Ba4SbAsH2 (Imma) / GGA-PBEsol / formation energy from the elements: -0.92 eV per atom
Sb2SeTe2 (P21/m), sheet, 1 layer / r2SCAN+D3(BJ) / formation energy from the elements: -0.10 eV per atom
silver trifluoride (Pnma) / GGA-PBEsol / formation energy from the elements: -1.02 eV per atom
LaScTa2O8 (P2) / RPA@r2SCAN / formation energy from the elements: -3.39 eV per atom
K5HBr4 (I4/mmm) / GGA-PBEsol / formation energy from the elements: -1.50 eV per atom
FeCo6Pd (P3m1) / PET-OMat-S (machine-learned potential) / formation energy from the elements: 0.06 eV per atom
Ba2Ca2P2O (I4/mmm) / SevenNet-0 (machine-learned potential) / formation energy from the elements: -1.68 eV per atom
Cu4Rh2TiAl5 (I4/mmm) / MACE-MPA-0 (machine-learned potential) / formation energy from the elements: -0.52 eV per atom
La4Rh4InGa (C2/m) / GGA-PBEsol / formation energy from the elements: -0.72 eV per atom
MgAl2Te4 (Ama2) / r²SCAN / formation energy from the elements: -0.68 eV per atom
Mg2HgSe3 (Cc) / rev-vdW-DF2 (remark: doubtful: it includes the strain energy of another functional's geometry) / formation energy from the elements: -0.89 eV per atom
In2Ga3PAs4 (Imm2) / HSE / formation energy from the elements: -0.41 eV per atom
Zr2PdAl2 (P4/mbm) / HSE (remark: doubtful: it includes the strain energy of another functional's geometry) / formation energy from the elements: -0.75 eV per atom
CaThI6 (C2/m) / MACE-MPA-0+D3(BJ) (machine-learned potential) / formation energy from the elements: -1.71 eV per atom
ZrVMoGa4 (I-4m2) / PET-OMat-S (machine-learned potential) / formation energy from the elements: -0.35 eV per atom
stannite Cu2ZnGeTe4 / r²SCAN / formation energy from the elements: -0.24 eV per atom
Hf2Zn (I4/mmm) / OFR2 (remark: doubtful: it includes the strain energy of another functional's geometry) / formation energy from the elements: -0.18 eV per atom
NiCu2Zn3 (P-3m1) / PET-OMat-S (machine-learned potential) / formation energy from the elements: -0.14 eV per atom
Ti2CoNi3Al10 (Amm2) / HSE / formation energy from the elements: -0.56 eV per atom
TaW3GeSi7 (P4mm) / GGA-PBEsol / formation energy from the elements: -0.40 eV per atom
hafnium germanate (P2_1/c) / r²SCAN (remark: doubtful) / formation energy from the elements: -2.81 eV per atom
La2ZnO4 (C2/m) / HSE / formation energy from the elements: -2.92 eV per atom
MnCo5 (Amm2) / LDA (remark: doubtful: it includes the strain energy of another functional's geometry) / formation energy from the elements: 0.00 eV per atom
ScZr2Au6 (C2/m) / HSE (remark: doubtful: it includes the strain energy of another functional's geometry) / formation energy from the elements: -0.65 eV per atom